formula	space group	system	theory	remark	result	experimental value
AgNaS	I4/mmm, tetragonal	-	MACE-MPA-0 (machine-learned potential)	-	elastic constant C44 2.67 GPa; Poisson's ratio (Hill average) 0.382	-
ZrTiO4	I-4m2	+2% biaxial strain in the (001) plane	PBEsol	-	lattice constant a 3.965 Å; lattice constant c 9.890 Å; density 4.338 g/cm³; mean distance to the nearest neighbour 1.986 Å; shortest distance from Ti to its first shell of neighbours 1.950 Å; longest distance from Ti to its first shell of neighbours 2.009 Å	unstrained ZrTiO4 (orthorhombic, Pbcn): density = 5.06 g/cm³
triiron aluminide (Fe3Al)	Fm-3m, cubic	-	PBE	-	density of states within about 0.2 eV of the Fermi level 0.822 states/eV per atom; mean Fermi velocity 2.702 10⁵ m/s; spin polarisation near the Fermi level -48.60 %; largest spin moment on one atom 2.325 μB	ordered moment = 2.16 μB (DO3, for Fe, 298 K, Fe_II site (8 Fe neighbours), spin moment, neutron diffraction)
vanadium(III) oxyfluoride (VOF)	P21/c, monoclinic	-	MACE-MPA-0 (machine-learned potential)	-	volume 10.7 Å³ per atom	-
Mg5Cd2O7	I4/mmm	+1.5% biaxial strain in the (001) plane	PBE	-	electron effective mass 0.26 electron masses	-
LuTaO4	P-4m2	at 10 GPa	HSE06@PBE	-	computed smallest direct gap 5.034 eV	-
AlGa	Cmmm, orthorhombic	-	LDA	-	formation energy 0.07 eV per atom	-
hcp copper	-	-	LDA	-	density of states within about 0.2 eV of the Fermi level 0.320 states/eV per atom; mean Fermi velocity 10.12 10⁵ m/s	-
CHf2N2Nb	P-3m1, trigonal	-	TPSS	-	density of states within about 0.2 eV of the Fermi level 0.305 states/eV per atom	-
AlCdInO4	R3m, rhombohedral	-	SevenNet-0 (machine-learned potential)	-	lowest optical phonon at the zone centre (negative if imaginary) 66.53 cm⁻¹	-
AlAs4Ga3	P-4m2, tetragonal	-	HSE06@PBE	-	computed band gap 1.57 eV	Ga0.75Al0.25As (alloy, F-43m): band gap = 1.81 eV (film, 300 K, direct, reflectivity)
Ga2PAs	P-4m2	on the lattice of In2PAs	LDA	-	bulk modulus 22 GPa	-
Ge2SbScSe5	-	sheet, -2% biaxial strain in its plane	r2SCAN	doubtful	ionization energy 4.51 eV	-
InN3Sc2	P-3m1, trigonal	+1% isotropic strain within the (10-10) plane	PBEsol	-	static dielectric constant 49.8	-
B2Cu3Ni2Pd5	F-43m, cubic	-	PBE	-	formation energy -0.12 eV per atom	-
β-lithium aluminide	Fd-3m, cubic	-0.75% isotropic strain within the (001) plane	PBEsol	-	density of states within about 0.2 eV of the Fermi level 0.181 states/eV per atom; mean Fermi velocity 5.416 10⁵ m/s; energy relative to the unstrained cell 0.397 meV/atom; mean in-plane stress, positive in tension -0.520 GPa	-
Ca2CrO4	I4/mmm, tetragonal	+3% isotropic strain within the (001) plane	PBEsol	-	magnetic moment 0.28 μB per atom	-
CaO7Sr2Ti2	I4mm, tetragonal	-	PET-MAD-S 1.6 (machine-learned potential)	-	volume 12.6 Å³ per atom	-
SbScSe3	Immm, orthorhombic	-	PBE	-	computed band gap 0.00 eV	-
GaN3Sc2	P-3m1, trigonal	-	PBEsol	-	static dielectric constant 45.9	-
molybdenum mononitride (MoN)	P63/mmc, hexagonal	-	AM05	-	density of states within about 0.2 eV of the Fermi level 0.400 states/eV per atom	-
CoGaO3	Pm-3m, cubic	constrained to the InCoO3 lattice	revPBE	-	density of states within about 0.2 eV of the Fermi level 0.704 states/eV per atom; spin polarisation near the Fermi level -63.15 %; largest spin moment on one atom 1.454 μB	-
NaSb	P4/mmm	on the lattice of NaBi	PET-MAD-S 1.6 (machine-learned potential)	-	lowest optical phonon at the zone centre (negative if imaginary) 105.9 cm⁻¹	-
Ni	Fm-3m	-	PW91	-	density of states at the Fermi level 1.591 states/eV per atom; mean Fermi velocity 3.017 10⁵ m/s; spin polarisation near the Fermi level -79.71 %; largest spin moment on one atom 0.668 μB	ordered moment = 0.6 μB (fcc, for Ni, 0 K, neutron diffraction)